First-principles data

zinc-blende GaAs in F-43m, Cl on As's site, charge +1, spin 1/2, about C3v symmetry, nucleus: As with 4 Ga at 2.45 to 2.46 Å, 8.39 Å from the atom with the most spin, mean of 6 alike / DD-PBE0 on HSE06 geometries (remark: this charge is never the stable one) / ⁷⁵As nuclear quadrupole coupling constant 7.55 MHz / net spin within the atom's Voronoi cell 0.002 electrons